Computed values

GaAlSb2 (space group P-4m2), Ti on Ga's site, an ordered alloy, in the growth that favours it most, with chemical potentials relative to the elements of -1.04 eV for Ti and -0.25 eV for Ga / r²SCAN+rVV10 with HSE06 band edges (remark: the defect may not keep this charge in a larger cell; not checked against measurements) / E_f(q = -2, EF = E_VBM): 4.53 eV
2H-MoSe2 (space group P63/mmc), Li on the Mo site (LiMo), in the growth that favours it most, with chemical potentials relative to the elements of -2.13 eV for Li and -2.27 eV for Mo / r²SCAN+rVV10 with HSE06 band edges (remark: the defect may not keep this charge in a larger cell; an unsure finite-size correction; not checked against measurements) / E_f(q = -5, EF = E_VBM): 9.86 eV